Calculated properties

indium monophosphide (InP), substitutional osmium on the indium site (Os_In), total spin moment of 0 μB in the +1 charge state and 1 μB in the 0 charge state / hybrid DFT (HSE06) / trap level E_t − E_v (+/0) 1.01 eV / trap depth E_c − E_t (+/0) 0.34 eV